{"formula": "cubic diamond (C)", "case": "divacancy (V2) (Vac(C)–Vac(C)), charge 0, spin 1, about C2 symmetry, nucleus: C with 3 C at 1.49 to 1.51 Å, 2.73 Å from the atom with the most spin, mean of 2 alike", "xc": "r2SCAN on HSE06 geometries", "remark": "the ground state is unsure; may be spin-contaminated; in a test radical the isotropic part was over 25% off the all-electron value", "isotropic ¹³C hyperfine coupling a [MHz]": 118, "axial ¹³C hyperfine coupling b (A∥ = a + 2b) [MHz]": 28.2}